Compound, Space group, Case, Theory, Remark, Result
amorphous 2:2:1 indium-gallium-zinc oxide, -, "H atom (of a hydroxyl; nearest O at 0.986 and 1.78 Å; its O has In at 2.08 Å (which has 5 O), In at 2.26 Å (6 O), In at 2.59 Å (5 O)) at interstitial H (charge -1; as a hydroxyl; nearest metals In at 2.6 Å, In at 2.6 Å, In at 2.7 Å, Ga at 2.8 Å and In at 2.8 Å)", DFT-r2SCAN, "such values missed their lab check, which had only other elements; a learned potential made the glass; it may ionize in a larger cell; metals trap two of the electrons, and in HSE06 such forms are almost never as stable as charge +1", quadrupole coupling C_Q of ²H 0.228 MHz; field-gradient asymmetry η 0.06
otherwise clean Si0.5Ge0.5(001) 2×1 surface, -, "reaction H* + H* → H2(g) (recombinative desorption) at the two atoms of one dimer (Si-H and Si-H), periodic surface cell, 2.46 nm²", r2SCAN+rVV10, one random arrangement of the alloy, "H-H distance at the transition state (a bond that the reaction forms) 0.99 Å; Si-H distance at the transition state (a bond that the reaction breaks, shorter of two) 1.67 Å; Si-H distance at the transition state (a bond that the reaction breaks, longer of two) 2.03 Å; lower bound on the transition state's imaginary frequency 892 cm-1"
hexagonal NbSi2, "P6_222, no. 180", Nb-on-Si antisite defect, r2SCAN + dilute-defect thermodynamics, not checked against measurements, effective formation energy at low temperature (stoichiometric crystal) 3.49 eV
Si–O bond cleavage in Si(OSiH3)2F-OSiH3 (SiO2 cluster model) by HF with H3PO4 in aqueous solution, -, "3 additional explicit water molecules, 1 M preassociated etchant, associative pathway", ωB97M-V/SMD//B3LYP-D4, "this method missed its lab check; in ωB97M-V/SMD it lies below a neighboring minimum, so is no barrier from that side", "Gibbs energy of the second transition state relative to the separated reactants (H transfer, 25 °C) 46.4 kJ/mol"
"N2O adsorbed on Ru(0001), with a full layer of H in fcc hollows", -, "coverage 0.99 per nm², intact", vdW-DF2, not checked against measurements, adsorption energy (negative if bound) -0.17 eV
the gas-phase ligand exchange Ir(acac)(CO)2 + SiH(CH3)3 → IrH(CO)2 + Si(CH3)3(OC(CH3)(CHC(CH3)(O))), -, acac: acetylacetonate, transition-state theory with Eckart tunneling on PW6B95-D3(BJ)//ωB97X-D3(BJ), not checked against measurements, "log10 of the rate constant in cm³ molecule⁻¹ s⁻¹ (100 °C, high-pressure limit) -30.3; log10 of the rate constant in cm³ molecule⁻¹ s⁻¹ (200 °C, high-pressure limit) -27.1; log10 of the rate constant in cm³ molecule⁻¹ s⁻¹ (300 °C, high-pressure limit) -25.1; log10 of the rate constant in cm³ molecule⁻¹ s⁻¹ (400 °C, high-pressure limit) -23.6"
O loss from NiO(MeC(NMe)2)* on Ni(111) giving Ni(MeC(NMe)2)* + O*, -, "Me-amd: N,N'-dimethylacetamidinate", optB88-vdW//rev-vdW-DF2, the same calculation in rev-vdW-DF2 missed its lab check, activation barrier from the adsorbed reactant 0.33 eV
amorphous Ga2O3, -, "Ga atom (bonded to 5 O; to 4 O without the defect; 3.97 Å from the defect) at an O vacancy holding one H (charge -1; as H on metal; the missing O was bonded to 3 Ga; nearest metals Ga at 1.1 Å, Ga at 1.6 Å, Ga at 2.5 Å, Ga at 3.1 Å and Ga at 3.4 Å)", HSE06 on r2SCAN geometries, "such values missed their lab check; a learned potential made the glass; metals trap two of the electrons, and in HSE06 such forms are almost never as stable as charge +1", quadrupole coupling C_Q of ⁷¹Ga 18.1 MHz
interstitial H at the metastable form of the coincidence interface of Al3Sc(111) with N-terminated wurtzite AlN(000-1), -, "solute coverage 1 atom per 1.16 nm², 4:13 coincidence cell, 13.9° rotation, AlN strained 3.2% and 3.2%", RPBE, "the same calculation in r2SCAN missed its lab check; an idealized interface, with no sites tried inside the AlN; the clean interface may be only metastable; the conductor would break within itself first; the fracture surfaces are metastable", Rice-Wang change in the work of separation per solute atom (negative if embrittling) (solute on the Al3Sc fracture surface) -0.53 eV
Σ11 (441)/(-2-25)[1-10] asymmetric tilt grain boundary in fcc Cu, -, -, PBEsol + Landauer transport, the same calculation in r2SCAN missed its lab check; a lower structure may exist; may depend on the cell's size; the boundary changed form in its last relaxation, specific resistance 0.160 fΩ m²; mean electron reflection probability (incident from the (441) grain) 16.6 %; mean electron reflection probability (incident from the (-2-25) grain) 14.5 %; Landauer conductance per area 0.9706 ×10¹⁵ S/m²
wurtzite CoO(0001) with 5.7 bridging OH per nm² (a model of cobalt's native oxide) versus amorphous HfO2 with 6.7 OH per nm², -, "initial uptake of tetrakis(dimethylamido)hafnium after the inhibitor butanethiol (100 Pa; a layer with a one-molecule gap in each cell wherever it stays), p_precursor = 10 Pa", transition-state theory on r2SCAN+rVV10 (no better than guessing on published processes), "this method missed its lab check on sticking probabilities; first steps on ideal surfaces, not a film's selectivity; one patch of a glass that a learned potential made; this approach missed its lab check on selectivity; uptake on HfO2 is rough; uptake on oxidised Co may be too low", log10 of the uptake rate on oxidised Co over that on HfO2 (150 °C) -44.7; log10 of the uptake rate on oxidised Co over that on HfO2 (250 °C) -37.7
V_O near the Si4O5N2/Si(001) interface, -, "d = 3.4 Å from interface 2 into a-Si4O5N2, local coordination 2 × Si", DFT-HSE06, one site in one model; one charge is only metastable; this method missed its lab check; includes rebonding, mass-weighted displacement ΔQ between the charge states (+2/0) 14.0 amu^½ Å
"tetragonal (P42/nmc) phase of Hf0.5Zr0.5O2 doped with Be on 3.12% of cation sites, with 1.56% of the O sites vacant for charge compensation", -, "film constrained in plane to the (001) net of the polar phase, biaxially strained by +2%, own lowest-energy orientation, alloy modeled by one Zr16Hf15BeO63 SQS", DFT-r2SCAN, "not checked against measurements; the tetragonal cell is distorted, and is tetragonal only on average", shortest edge of the pseudocubic cell 5.125 Å; middle edge of the pseudocubic cell 5.150 Å; longest edge of the pseudocubic cell 5.366 Å
"Pd_3 supported on CH3-passivated Si(111), every top-layer Si atom capped by a single CH3", -, unreacted with the surface, DFT-PBEsol, "the same calculation in r2SCAN+rVV10 missed its lab check; may include a change of the surface itself; a lower flat form between the capping groups may have been missed; rests on an intact structure that is metastable against reacting with the surface; the flat form may be barely stable, or a saddle", energy of the heaped or upright form less the flat-lying form -1.15 eV
pristine TiN(100), -, "bis(cyclopentadienyl)ruthenium adsorbed on a full inhibitor layer of acetylacetone (enol) (bound by Hacac → C5H7O2* + ½ H2; 3.4 per nm²), less one molecule per cell,, simulation cell cross-section 1.78 nm²", transition-state theory on r2SCAN+rVV10, not checked against measurements; with estimated vibrations, Arrhenius activation energy of molecular desorption (250 °C) 0.45 eV; log10 of the prefactor of molecular desorption in s⁻¹ (250 °C) 16.3; log10 of the rate constant of molecular desorption in s⁻¹ (150 °C) 10.9; log10 of the rate constant of molecular desorption in s⁻¹ (250 °C) 12.0; log10 of the rate constant of molecular desorption in s⁻¹ (350 °C) 12.7
alpha-Al2O3, "R-3c, no. 167", "F-on-O substitution paired with a Mg-on-Al substitution, lowest-energy structure taken separately for each charge", DFT-HSE06, the pair may not be bound; not checked against measurements, transition level above the valence band top at a hydrostatic volume change of -1.5% (0/-2) 8.065 eV; transition level above the valence band top at a hydrostatic volume change of +1.5% (0/-2) 7.910 eV; transition level above the valence band top at -2% biaxial strain in the (001) plane (0/-2) 8.095 eV; transition level above the valence band top at -1% strain under uniaxial stress along [100] in the most favourable orientation (0/-2) 8.010 eV; transition level above the valence band top at +1% strain under uniaxial stress along [100] in the most favourable orientation (0/-2) 7.924 eV
wurtzite CdS, -, Cr-on-Cd substitution, DFT-HSE06, -, "distance from the Cr atom to its nearest neighbour, S (charge +2) 2.23 Å; displacement of the Cr atom from the lattice site (charge +2) 0.01 Å; distance from the Cr atom to its nearest neighbour, S (charge +1) 2.32 Å; displacement of the Cr atom from the lattice site (charge +1) 0.09 Å; distance from the Cr atom to its nearest neighbour, S (charge 0) 2.42 Å; displacement of the Cr atom from the lattice site (charge 0) 0.01 Å"
amorphous In-Ga-Zn oxide (In:Ga:Zn = 5:1:3), -, "O atom (bonded to 3 In at 2.10 to 2.19 Å), defect-free, quenched sample 2", HSE06 on r2SCAN geometries, such values missed their lab check; a learned potential made the glass, quadrupole coupling C_Q of ¹⁷O 3.17 MHz
cubic Mg, "Im-3m, no. 229", "(110) single crystal, in-plane transport perpendicular to [1-11], fully diffuse surface scattering (p = 0)", r2SCAN + a Boltzmann size-effect model, not checked against measurements; the phonons aren't converged; the lattice has imaginary phonons at 295 K in one or more functionals, square-wire resistivity at 295 K (5 nm wide) 24.8 μΩ cm; square-wire resistivity at 295 K (10 nm wide) 15.3 μΩ cm; square-wire resistivity at 295 K (20 nm wide) 10.5 μΩ cm
"SiCl4 adsorbed on hydroxylated bixbyite In2O3(111), with 3.4 bridging OH per nm²", -, "coverage 0.56 per nm², intact", r2SCAN+rVV10, "not checked against measurements; partly dissociated, with a bond stretched by over 18%; at best metastable, as a reacted form is lower in r2SCAN+rVV10; a bond of the surface opens", adsorption energy (negative if bound) -1.51 eV
gas-phase reaction WBr2 → WBr + Br, -, -, CCSD(T)//PBE0-D3(BJ), a ground state's spin is unsure, bond dissociation enthalpy at 298 K 376.0 kJ/mol
gaseous WF5(NH2)⁺, -, "doublet, cation of: amidopentafluorotungsten", ωB97X-D3(BJ), -, zero-point energy 1.009 eV
amorphous 1:1:4 indium-gallium-zinc oxide, -, "Zn atom (neighbours O at 1.97, 1.99, 2.00 and 2.02 Å; nearest metal Zn at 2.80 Å; 4.6 Å from the defect) at an O vacancy (charge +1; the missing O was bonded to 1 Ga and 2 Zn; nearest metals Ga at 1.7 Å, Zn at 1.9 Å, Zn at 2.8 Å, Ga at 3.3 Å and Zn at 3.4 Å)", HSE06 on r2SCAN geometries, a learned potential made the glass; this form is never the stable one in HSE06, net s spin on the atom (in its PAW sphere) 0.001 electrons; net p spin on the atom (in its PAW sphere) 0.001 electrons; net d spin on the atom (in its PAW sphere) 0.000 electrons
amorphous InGaZnO4 (cooled at 270 K/ps), -, "In atom (bonded to 6 O; 3.04 Å from the defect) at interstitial H (charge -1; as H on metal; nearest metals Ga at 1.6 Å, Zn at 3.0 Å, In at 3.0 Å, Zn at 3.1 Å and Ga at 3.2 Å)", HSE06 on r2SCAN geometries, "such values missed their lab check, which had only other elements; a learned potential made the glass; usually not the lowest form at this charge; includes a lasting rearrangement of the glass", quadrupole coupling C_Q of ¹¹⁵In 169 MHz